Simulation summary

aqueous [CuI(H2O)3], distorted tetrahedral, singlet by ωB97M-V/SMD//B3LYP-D4 with no outer waters → Cu–I Wiberg BO 0.37, Cu–OH₂ bond order (Wiberg) 0.08